First-principles data

Q: What does r²SCAN-D4//ωB97X-D3(BJ) give for the gas-phase dissociative electron attachment e⁻ + IrCp(CO)(py) → Ir(CO)(py) + Cp⁻ (py: pyridine) (remark: not checked against measurements)?
A: The 0 K thermochemical threshold energy is 1.36 eV.

Task: estimate the B2GP-PLYP-D3(BJ)//ωB97X-D3(BJ) result for the gas-phase dissociative ionization e⁻ + VMe2 → VMe + CH3⁺ + 2 e⁻ (remark: not checked against measurements).
Answer: 0 K thermochemical threshold energy 12.16 eV

Q: What does B2GP-PLYP-D3(BJ)//ωB97X-D3(BJ) give for the dipolar dissociation (DD) channel e⁻ + IrHCl3 → Cl⁻ + [IrHCl2]⁺ + e⁻ (gas phase) (remark: not checked against measurements)?
A: The 0 K thermochemical threshold energy is 8.55 eV.

Task: estimate the CCSD(T)//ωB97X-D3(BJ) result for the gas-phase dissociative electron attachment e⁻ + Al(iBu)Cl2 → AlCl2⁻ + iBu (remark: not checked against measurements).
Answer: 0 K thermochemical threshold energy 1.09 eV

Task: estimate the PBE0-D3(BJ)//ωB97X-D3(BJ) result for the gas-phase dissociative electron attachment e⁻ + AgI → Ag + I⁻ (remark: not checked against measurements).
Answer: 0 K thermochemical threshold energy -0.58 eV

Q: What does B2GP-PLYP-D3(BJ)//ωB97X-D3(BJ) give for the reaction (CH2SiH3)2(g) + e⁻ → SiH3CH2CH2SiH2(g) + H⁻(g) (parent molecule: 1,4-disilabutane) (remark: not checked against measurements)?
A: The 0 K thermochemical threshold energy is 3.33 eV.

Task: estimate the ωB97M-V//ωB97X-D3(BJ) result for the dipolar dissociation (DD) channel e⁻ + CHF2Br → F⁻ + [CHFBr]⁺ + e⁻ (gas phase) (remark: not checked against measurements).
Answer: 0 K thermochemical threshold energy 9.96 eV

Task: estimate the r²SCAN-D4//ωB97X-D3(BJ) result for the gas-phase dissociative ionization e⁻ + SiH(OMe) → Si(OMe) + H⁺ + 2 e⁻ (remark: not checked against measurements).
Answer: 0 K thermochemical threshold energy 16.64 eV